DFT results

the reaction O2* → 2 O* on Ir(111) precovered with 5.8 O per nm², 1.03 nm² cell
functional: optB88-vdW//rev-vdW-DF2
remark: the same calculation in rev-vdW-DF2 missed its lab check on clean surfaces' barriers; any barrier to entering the layer is left out
TS energy vs. gas-phase reactant: -1.16 eV

reaction Al(C2H5)3* → Al(C2H5)2* + C2H5* on Al/Ni-terminated NiAl(110) precovered with 4.3 CO per nm², cell cross-section 0.94 nm^2
functional: rev-vdW-DF2
remark: this method missed its lab check on clean surfaces' barriers
TS energy vs. gas-phase reactant: -1.02 eV
change in transition-state energy from the clean surface, with both energies relative to the gas: -0.04 eV

dissociation of adsorbed Ti(CH₃)Cl₃ into adsorbed Ti(CH₃)Cl₂ and adsorbed Cl on the Si-terminated (021) surface of C49-TiSi₂ (indexed with a < c < b)
functional: RPBE//rev-vdW-DF2
remark: DFT didn't follow the whole path
TS energy vs. gas-phase reactant: 0.63 eV

dissociation of adsorbed CH₃OH into adsorbed CH₃O and H on Mo(110) with 1.7 preadsorbed ethylbenzene molecules per nm², 1.75 nm² cell, PhEt: ethylbenzene
functional: optB88-vdW//rev-vdW-DF2
remark: the same calculation in rev-vdW-DF2 missed its lab check on clean surfaces' barriers; the search may have missed a lower arrangement of the layer; any barrier to entering the layer is left out
TS energy vs. gas-phase reactant: -0.49 eV

the reaction CH3CH2I* → CH2CH2I* + H* on Ru(0001) precovered with 5.9 CH3 per nm², 1.02 nm² cell
functional: optB88-vdW//rev-vdW-DF2
remark: the same calculation in rev-vdW-DF2 missed its lab check on clean surfaces' barriers; any barrier to entering the layer is left out; the saddle is mainly another motion than the bond's breaking; further bonds break past the saddle; the top lies below the separated reactants or products
TS energy vs. gas-phase reactant: -1.05 eV

O₂* → 2 O* on CH₂CHCH₂-precovered Rh(111) (3.0 CH₂CHCH₂/nm²), cell cross-section 1.01 nm^2
functional: RPBE//rev-vdW-DF2
remark: any barrier to entering the layer is left out
TS energy vs. gas-phase reactant: -0.76 eV

SiHCl₃(a) → SiCl₃(a) + H(a) on Si-terminated CoSi₂(111) predosed to a coverage of 9.0 Cl atoms/nm², cell cross-section 1.12 nm^2
functional: optB88-vdW//rev-vdW-DF2
remark: the same calculation in rev-vdW-DF2 missed its lab check on clean surfaces' barriers; the barrier may be too high, as the path starts above the reactants' lowest state; the surface itself rearranges; the layer rearranges into a higher form than its reference, and a lower one may exist; may include a further rebuilding of the surface
TS energy vs. gas-phase reactant: 2.30 eV
change in transition-state energy from the clean surface, with both energies relative to the gas: 2.10 eV

reaction Cu(hfac)2* → Cu(CF3C(O)CC(CF3)O)(hfac)* + H* on Al-terminated θ-CuAl2(001) precovered with 3.8 C2H5 per nm², 1.83 nm² cell, hfac: hexafluoroacetylacetonate
functional: rev-vdW-DF2
remark: this method missed its lab check on clean surfaces' barriers; the barrier may be too high, as the path starts above the reactants' lowest state; the layer rearranges into a higher form than its reference, and a lower one may exist
TS energy vs. gas-phase reactant: -1.99 eV